Calculated properties

hexagonal Hg3S4Zn (P6_3mc)
functional: Stillinger-Weber (force field)
Voigt–Reuss–Hill shear modulus: 21.85 GPa
VRH Young's modulus: 59.21 GPa
single-crystal elastic constant C11: 101.7 GPa
single-crystal elastic constant C12: 54.92 GPa
single-crystal elastic constant C13: 49.99 GPa
single-crystal elastic constant C33: 98.82 GPa

U4Ir4TlIn (P4/m)
functional: PET-OMat-S (machine-learned potential)
Voigt–Reuss–Hill shear modulus: 42.25 GPa
VRH Young's modulus: 115.1 GPa
maximum phonon frequency at Γ (simulation cell): 142.9 1/cm
ΔH_mix relative to U2Ir2In (P4/mbm) and U2Ir2Tl (P4/mbm): -1.124 meV/atom
ν (Hill average): 0.362
polycrystalline longitudinal sound velocity: 3.483 km s⁻¹

rhombohedral Fe8GeSi7 (R3)
functional: PBEsol
Voigt–Reuss–Hill shear modulus: 143.5 GPa
VRH Young's modulus: 357.1 GPa
maximum phonon frequency at Γ (simulation cell): 470.5 1/cm
ΔH_mix relative to FeSi (P213) and FeGe (P213): 10.74 meV/atom
ν (Hill average): 0.244
polycrystalline longitudinal sound velocity: 7.867 km s⁻¹

monoclinic Ag2HgS2Se2Sn (C2)
functional: PET-MAD-S 1.6 (machine-learned potential)
Voigt–Reuss–Hill shear modulus: 12.09 GPa
VRH Young's modulus: 33.38 GPa
ν (Hill average): 0.380

BaMg2Ag2Ga2 (R-3m)
functional: PET-OMat-S (machine-learned potential)
Voigt–Reuss–Hill shear modulus: 18.91 GPa
VRH Young's modulus: 49.49 GPa
single-crystal elastic constant C11: 89.21 GPa
single-crystal elastic constant C12: 43.71 GPa
single-crystal elastic constant C13: 19.67 GPa
single-crystal elastic constant C33: 59.36 GPa

orthorhombic Ga2Ir2MgNiZr3 (Amm2)
functional: SevenNet-0 (machine-learned potential)
Voigt–Reuss–Hill shear modulus: 21.46 GPa
VRH Young's modulus: 60.75 GPa
maximum phonon frequency at Γ (simulation cell): 269.3 1/cm
ν (Hill average): 0.415
polycrystalline longitudinal sound velocity: 3.995 km s⁻¹
vt (polycrystal): 1.519 km s⁻¹

orthorhombic Pt2Ta (Pnma)
functional: EAM (force field)
remark: doubtful: it relaxed to a cell whose proportions differ from the given one's by over 8%
Voigt–Reuss–Hill shear modulus: 34.27 GPa
VRH Young's modulus: 96.42 GPa
ν (Hill average): 0.407
polycrystalline longitudinal sound velocity: 3.372 km s⁻¹
vt (polycrystal): 1.336 km s⁻¹
Debye temperature ΘD from the average sound velocity: 177.1 K

tetragonal Fe4NiPt3 (P4/mmm)
functional: PET-OMat-S (machine-learned potential)
Voigt–Reuss–Hill shear modulus: 114.0 GPa
VRH Young's modulus: 287.6 GPa
single-crystal elastic constant C11: 402.8 GPa
single-crystal elastic constant C12: 61.20 GPa
single-crystal elastic constant C13: 148.7 GPa
single-crystal elastic constant C33: 292.4 GPa